HSE06 predicts that I₃RbSr (Cmcm, No. 63) has a computed least direct gap of 4.92 eV and a computed band gap with spin-orbit coupling of 4.49 eV.
HSE06 gives HgSe₂Zn (R3m, No. 160) a computed least direct gap of 0.76 eV.
Experiment gives HfSiO4 (I41/amd) a density of 6.97 g/cm³ (zircon type (hafnon), synthetic). HSE06 gives hafnium(IV) silicate (HfSiO₄) (I4₁/amd, No. 141) a computed least direct gap of 7.61 eV, a density of 6.94 g/cm³ and an energy above competing phases of -22 meV/atom.
HSE06 gives CaB2C6 (Fmm2) a computed least direct gap of 1.02 eV.
HSE06 gives antifluorite dilithium oxide a computed least direct gap of 7.22 eV.
Experimentally, PdP2 (C2/c) has a density of 5.631 g/cm³ (NiP2 type, calculated from the unit cell). HSE06 gives PdP2 (C2/c) a computed least direct gap of 1.44 eV, a density of 5.57 g/cm³ and an energy above competing phases of -205 meV/atom.
HSE06 gives Rb2Ge2S5 (C2/c) a computed least direct gap of 3.58 eV.
HSE06 predicts that Sb₂SnTe₄ (R-3m, No. 166) has a computed least direct gap of 0.47 eV and a computed band gap with spin-orbit coupling of 0.11 eV.
r²SCANh predicts that MgN₂Zr (I4₁/amd, No. 141) has a computed least direct gap of 1.62 eV, a computed band gap with spin-orbit coupling of 1.60 eV, a density of 5.24 g/cm³ and an energy above competing phases of -123 meV/atom.
When Al0.8Ga0.2Sb (alloy, F-43m) is measured, the band gap is 1.49 eV (300 K, cast ingot, p-type 8.6e17 to 2.8e18 cm-3, optical). HSE06 gives Al₄GaSb₅ (Imm2, No. 44) a computed least direct gap of 1.79 eV and a computed band gap with spin-orbit coupling of 1.35 eV.
HSE06 gives AgAlCd₂Te₄ (I-42m, No. 121) a computed least direct gap of 1.83 eV.
HSE06 gives βII-lithium iron orthosilicate a computed least direct gap of 3.69 eV.
HSE06 gives cotunnite-type CaH2 (Pnma) a computed least direct gap of 4.87 eV.
HSE06 gives AcTaO4 (Cmc21) a computed least direct gap of 4.84 eV.
HSE06 predicts that Al2SnO4 (Ama2) has a computed least direct gap of 4.68 eV and a computed band gap with spin-orbit coupling of 4.66 eV.
HSE06 predicts that tristrontium dinitride (Sr₃N₂) (Ia-3, No. 206) has a computed least direct gap of 1.21 eV.
HSE06 gives B₂LuO₆Sc (R-3, No. 148) a computed least direct gap of 6.59 eV.
HSE06 gives OSr₂Te (P4/nmm, No. 129) a computed least direct gap of 1.86 eV, a density of 4.22 g/cm³ and an energy above competing phases of 239 meV/atom.
HSE06 gives MgS₂Zn (P-4m2, No. 115) a computed least direct gap of 3.76 eV, a density of 2.99 g/cm³ and an energy above competing phases of 22 meV/atom.
HSE06 gives HgNa₂Te₂ (Ibam, No. 72) a computed least direct gap of 1.70 eV and a computed band gap with spin-orbit coupling of 1.04 eV.
Experiment gives LiBr (Fm-3m) a band gap of 7.6 eV (rock salt, mostly low-temperature values). HSE06 gives NaCl-type lithium bromide a computed least direct gap of 6.21 eV.
HSE06 gives AsInSe (Pnma, No. 62) a computed least direct gap of 1.27 eV.
HSE06 gives Mg2CdO3 (P-3m1) a computed least direct gap of 3.83 eV, a density of 5.49 g/cm³ and an energy above competing phases of 55 meV/atom.
HSE06 gives CdGaSbS (R3m) a computed least direct gap of 0.87 eV and a computed band gap with spin-orbit coupling of 0.65 eV.
HSE06 predicts that Rb2NaScF6 (Fm-3m) has a computed least direct gap of 9.39 eV.
Experimentally, PdSnZr (F-43m) has a density of 8.32 g/cm³ (AgAsMg type, powder, X-ray density). r²SCANh gives half-Heusler PdSnZr a computed least direct gap of 1.68 eV, a density of 8.24 g/cm³ and an energy above competing phases of -175 meV/atom.
HSE06 predicts that Al₂Cr₃CuS₈ (R3m, No. 160) has a computed least direct gap of 2.14 eV.
r²SCAN+U predicts that AgVTeO5 (P21/c) has a computed least direct gap of 2.74 eV.
HSE06 predicts that GeMgNa₂Te₄ (I-42m, No. 121) has a computed least direct gap of 0.95 eV.
r2SCAN predicts that CaTcO3 (Pnma) has a computed least direct gap of 1.39 eV.
HSE06 predicts that FeAlTiO5 (Cmc21) has a computed least direct gap of 3.81 eV.
HSE06 predicts that LuNaO₆Ti₂ (Pmn2₁, No. 31) has a computed least direct gap of 4.16 eV.